First-principles data

LuTlF6 (R-3) was studied in r²SCAN, where its net magnetic moment μ equals 0.00 Bohr magnetons per atom.
Within HSE06+D3, BiMg3Sb (P3m1) is found to have a net magnetic moment μ of 0.00 Bohr magnetons per atom.
ZrScP (Pnma) was studied in r²SCAN, where its net magnetic moment μ equals 0.00 Bohr magnetons per atom.
H2O2Cl4 (P21/c) was studied in r2SCAN+D4, where its net magnetic moment μ equals 0.00 Bohr magnetons per atom.